Calculated properties

Ba$_2$SiS$_4$ in Pnma | r²SCAN+rVV10 | one-dimensional rms displacement of Ba atoms at 0 K 0.044 Å | one-dimensional rms displacement of Si atoms at 0 K 0.048 Å | one-dimensional rms displacement of S atoms at 0 K 0.060 Å
RbBaPS4 in Pnma | r²SCAN+rVV10 | one-dimensional rms displacement of Rb atoms at 0 K 0.062 Å | one-dimensional rms displacement of Ba atoms at 0 K 0.042 Å | one-dimensional rms displacement of P atoms at 0 K 0.049 Å | one-dimensional rms displacement of S atoms at 0 K 0.061 Å
TlPd$_5$As in P4/mmm | r2SCAN | one-dimensional rms displacement of Pd atoms at 0 K 0.038 Å | one-dimensional rms displacement of Tl atoms at 0 K 0.032 Å | one-dimensional rms displacement of As atoms at 0 K 0.038 Å
Ti$_6$Ge$_5$ in Ibam | r2SCAN | one-dimensional rms displacement of Ti atoms at 0 K 0.043 Å | one-dimensional rms displacement of Ge atoms at 0 K 0.039 Å
ST12 Ge | r2SCAN | one-dimensional rms displacement of Ge atoms at 0 K 0.042 Å
ScIn3S6 in R3 | r2SCAN | one-dimensional rms displacement of Sc atoms at 0 K 0.049 Å | one-dimensional rms displacement of In atoms at 0 K 0.041 Å | one-dimensional rms displacement of S atoms at 0 K 0.052 Å
H-LaBO$_3$ | r2SCAN | one-dimensional rms displacement of La atoms at 0 K 0.033 Å | one-dimensional rms displacement of B atoms at 0 K 0.053 Å | one-dimensional rms displacement of O atoms at 0 K 0.062 Å
FeSbO$_2$F$_2$ in C2/c | r²SCAN+U | one-dimensional rms displacement of Fe atoms at 0 K 0.039 Å | one-dimensional rms displacement of Sb atoms at 0 K 0.035 Å | one-dimensional rms displacement of O atoms at 0 K 0.057 Å | one-dimensional rms displacement of F atoms at 0 K 0.063 Å
BaNiSe$_2$O$_6$ in C2/c | r²SCAN+U | one-dimensional rms displacement of Ba atoms at 0 K 0.041 Å | one-dimensional rms displacement of Ni atoms at 0 K 0.050 Å | one-dimensional rms displacement of Se atoms at 0 K 0.041 Å | one-dimensional rms displacement of O atoms at 0 K 0.066 Å
MnGaF5·2H2O in Imma | r²SCAN+U | one-dimensional rms displacement of Mn atoms at 0 K 0.047 Å | one-dimensional rms displacement of Ga atoms at 0 K 0.038 Å | one-dimensional rms displacement of O atoms at 0 K 0.081 Å | one-dimensional rms displacement of H atoms at 0 K 0.151 Å | one-dimensional rms displacement of F atoms at 0 K 0.066 Å
LaO in Fddd | r²SCAN+rVV10 | one-dimensional rms displacement of La atoms at 0 K 0.036 Å | one-dimensional rms displacement of O atoms at 0 K 0.061 Å
D024 Pd$_3$Hf | r2SCAN | one-dimensional rms displacement of Hf atoms at 0 K 0.030 Å | one-dimensional rms displacement of Pd atoms at 0 K 0.034 Å
NaS$_2$ in I-42d | r2SCAN | one-dimensional rms displacement of Na atoms at 0 K 0.081 Å | one-dimensional rms displacement of S atoms at 0 K 0.064 Å
Ru$_3$ScC in Pm-3m | r2SCAN | one-dimensional rms displacement of Sc atoms at 0 K 0.043 Å | one-dimensional rms displacement of Ru atoms at 0 K 0.032 Å | one-dimensional rms displacement of C atoms at 0 K 0.051 Å
TiMg$_6$O$_8$ in Fm-3m | r2SCAN | one-dimensional rms displacement of Mg atoms at 0 K 0.049 Å | one-dimensional rms displacement of Ti atoms at 0 K 0.037 Å | one-dimensional rms displacement of O atoms at 0 K 0.051 Å
FeLaGe$_3$ in I4mm | r2SCAN | one-dimensional rms displacement of La atoms at 0 K 0.036 Å | one-dimensional rms displacement of Fe atoms at 0 K 0.040 Å | one-dimensional rms displacement of Ge atoms at 0 K 0.043 Å